Simulation summary

Compound; Symmetry; Theory; Remark; B/G; Longitudinal wave speed c_L [km s⁻¹]; Shear wave velocity [km s⁻¹]; Average sound velocity [km s⁻¹]; Characteristic Debye temperature Θ [K]; Amorphous limit of the lattice thermal conductivity [W/(m K)]
Y3ZrO6; R-3; r2SCAN; -; 2.47; 6.72; 3.44; 3.86; 471; 1.3
Sr₄In₂N; I4₁/amd; r2SCAN; metallic, and in good metals electrons carry most of the heat; 1.45; 3.89; 2.33; 2.58; 247; 0.49
K₂HAsO₄·6H₂O; Cc; r2SCAN; -; 2.84; 4.25; 2.08; 2.34; 319; 0.98
orthorhombic BaCu₂Se₂; -; r2SCAN; -; 2.07; 4.02; 2.18; 2.43; 260; 0.60
BaMg₅Au₂; Immm; r2SCAN; metallic, and in good metals electrons carry most of the heat; 2.15; 3.58; 1.92; 2.14; 219; 0.49
IrPd₃B₂; C2/m; r2SCAN; metallic, and in good metals electrons carry most of the heat; 3.80; 4.78; 2.11; 2.38; 304; 0.92
Zr₂AgZn; P4/mmm; r2SCAN; metallic, and in good metals electrons carry most of the heat; 3.49; 4.41; 2.01; 2.26; 252; 0.66
PdAgZn₁₄; P4/mmm; r2SCAN; metallic, and in good metals electrons carry most of the heat; 4.28; 4.01; 1.69; 1.91; 235; 0.70
Sc5IrIn4; P4/mmm; r2SCAN; metallic, and in good metals electrons carry most of the heat; 1.74; 4.55; 2.60; 2.88; 310; 0.71
Ba₂FeRuO₆; Fm3̄m; r2SCAN+U; -; 1.81; 6.43; 3.63; 4.04; 512; 1.4
SrP₂O₆; P2₁/c; r2SCAN; -; 1.60; 5.27; 3.08; 3.41; 423; 1.1
Ta₄W₃Mn; P4/mmm; r2SCAN; metallic, and in good metals electrons carry most of the heat; 2.80; 4.70; 2.31; 2.60; 305; 0.81